Calculated properties

We ran r²SCAN on r²SCAN+rVV10 geometries on a Si atom (in Cl2H3N2Si; bonded to N and 2 Cl, and to N of the surface) of the adsorbed product of the step N-SiCl3* + N2H4 → N-SiCl2(NHNH2)* + HCl (earlier: SiCl4 binds at N-H and loses Cl as HCl) on β-Si3N4 (0001) facet functionalized with NH2 at 6.0/nm² and NH at 6.0/nm² (surface coverage 0.67 nm⁻²) (remark: the product may have lower forms) and found that its Bader charge of Si (ground state) is 3.00 e, its Bader charge of Si (with the core hole, counting its charge) is 2.74 e and its adsorbate's gain of Bader electrons with the core hole (which overstates the charge transfer) is 0.36.
When the B_{Si}–Sc_{Si} complex in 4H-CSi [P63mc] (4H structure, charge state 0, at the silicon site coordinated by 4 carbon atoms at 1.88 to 1.89 Å) is calculated with r2SCAN, the Bader charge of Si (one atom 4.0 Å from the defect's centre) is 2.73 e, the Bader charge of Si (one atom 4.4 Å from the defect's centre) is 2.56 e and the Bader charge of C (one atom 6.1 Å from the defect's centre) is -2.68 e.